formula	symmetry	system	theory	result
c-BN	-	carriers: holes	PBEsol, with HSE06's band energies	μ$_{p}$ along the axis of maximum hole mobility, from full matrix elements 370 cm² V⁻¹ s⁻¹; hole weighted mobility μ$_{w}$ (mobility × DOS mass^(3/2)) 890 cm² V⁻¹ s⁻¹; hole momentum relaxation time 160 fs; magnitude of the Seebeck coefficient at a hole concentration of 10¹⁸ cm⁻³ in that model 560 μV/K; relative contribution of acoustic modes to the resistivity of holes, to the nearest 5% 75 %; density of states effective mass m*$_{d}$ of holes from HSE06 bands 1.79 m0
ZnBe$_{3}$Se$_{4}$	I-42m	carriers: holes	PBEsol, with HSE06's band energies	μ$_{p}$ along the axis of maximum hole mobility, from full matrix elements 150 cm² V⁻¹ s⁻¹; μ$_{h}$ ⊥ c (tetragonal, trigonal or hexagonal) 150 cm² V⁻¹ s⁻¹; hole mobility parallel to the c axis of a uniaxial crystal 130 cm² V⁻¹ s⁻¹; hole weighted mobility μ$_{w}$ (mobility × DOS mass^(3/2)) 61 cm² V⁻¹ s⁻¹; hole momentum relaxation time 52 fs; magnitude of the Seebeck coefficient at a hole concentration of 10¹⁸ cm⁻³ in that model 400 μV/K